First-principles data

[DFT-r2SCAN] low-density a-InGaZnO4 (ρ = 5.24 g/cm³), In atom (bonded to 5 O at 2.04 to 2.28 Å), sample 2, generated by quenching, no defect introduced (remark: such values missed their lab check, which had only other elements; a learned potential made the glass): C_Q(¹¹⁵In) = 152 MHz, electric-field-gradient (EFG) asymmetry η = 0.72
[DFT-r2SCAN] amorphous In-Ga-O with In:Ga = 1:1, In atom (bonded to 5 O; to 6 O without the defect; 3.92 Å from the defect) at an O vacancy (charge +2; the missing O was bonded to 1 In and 2 Ga; nearest metals In at 2.1 Å, Ga at 2.2 Å, Ga at 2.3 Å, Ga at 2.7 Å and Ga at 3.2 Å) (remark: such values missed their lab check, which had only other elements; a learned potential made the glass; includes a lasting rearrangement of the glass): C_Q(¹¹⁵In) = -210 MHz, electric-field-gradient (EFG) asymmetry η = 0.68
[DFT-r2SCAN] amorphous multicomponent oxide with In, Ga and Zn cations in a mole ratio of 3:1:1, In atom (neighbours O at 2.03, 2.08, 2.20 and 2.36 Å; H at 1.86 Å; nearest metal In at 3.09 Å; 1.86 Å from the defect) at an O vacancy holding two H (charge +2; as one H on metal and a hydroxyl; the missing O was bonded to 2 In and 2 Zn; nearest metals In at 2.0 Å, Zn at 2.2 Å, In at 2.4 Å, Zn at 2.7 Å and Zn at 3.1 Å) (remark: such values missed their lab check, which had only other elements; a learned potential made the glass): C_Q(¹¹⁵In) = 316 MHz, electric-field-gradient (EFG) asymmetry η = 0.84
[HSE06 on r²SCAN geometries] In2O3 in the amorphous state, In atom (bonded to 5 O; 2.60 Å from the defect) at interstitial H (charge -1; as a hydroxyl; nearest metals In at 2.6 Å, In at 2.7 Å, In at 3.0 Å, In at 3.2 Å and In at 3.2 Å) (remark: such values missed their lab check, which had only other elements; a learned potential made the glass; it may ionize in a larger cell; metals trap two of the electrons, and in HSE06 such forms are almost never as stable as charge +1; includes a lasting rearrangement of the glass): C_Q(¹¹⁵In) = 267 MHz
[DFT-r2SCAN] amorphous multicomponent oxide with In, Ga and Zn cations in a mole ratio of 5:1:6, In atom (bonded to 6 O at 2.10 to 2.29 Å), sample 4, generated by quenching, no defect introduced (remark: such values missed their lab check, which had only other elements; a learned potential made the glass): C_Q(¹¹⁵In) = 137 MHz, electric-field-gradient (EFG) asymmetry η = 0.41
[DFT-r2SCAN] amorphous multicomponent oxide with In, Ga and Zn cations in a mole ratio of 2:1:1, In atom (bonded to 6 O; 2.61 Å from the defect) at interstitial H (charge +1; as a hydroxyl; nearest metals In at 2.6 Å, Ga at 2.6 Å, In at 2.6 Å, Ga at 2.6 Å and In at 2.9 Å) (remark: such values missed their lab check, which had only other elements; a learned potential made the glass; includes a lasting rearrangement of the glass): C_Q(¹¹⁵In) = -108 MHz, electric-field-gradient (EFG) asymmetry η = 0.76